[PBE] GePb3 [P-4m2], under 1 GPa pressure (remark: doubtful): Fermi velocity averaged over the Fermi surface = 5.686 10⁵ m/s
[rVV10] Cu3Au-type ZnPt3, in the unit cell of Pt3Ag (remark: doubtful): Fermi velocity averaged over the Fermi surface = 3.537 10⁵ m/s
[optB88-vdW] ordered In0.5Al0.5P [P-6m2]: Fermi velocity averaged over the Fermi surface = 3.620 10⁵ m/s
[PBE] CdTlMg2 [F-43m] (remark: doubtful): Fermi velocity averaged over the Fermi surface = 11.59 10⁵ m/s
[PBE] tetragonal RuNb, under 15 GPa pressure: Fermi velocity averaged over the Fermi surface = 4.939 10⁵ m/s
[r²SCAN] InS [P6_3mc]: Fermi velocity averaged over the Fermi surface = 4.068 10⁵ m/s, total-energy difference E − E_Pnnm = 306.2 meV per atom
[PBE] SbSe3 [P4/mmm], [001], [100] shear strain component = +5.4% (remark: doubtful): Fermi velocity averaged over the Fermi surface = 10.47 10⁵ m/s
[PBEsol] AlCuAg [P3m1], [1-100], [11-20] shear strain component = +2.25%: Fermi velocity averaged over the Fermi surface = 9.333 10⁵ m/s, total energy per atom referenced to zero strain = 0.946 meV per atom, τ = 0.936 GPa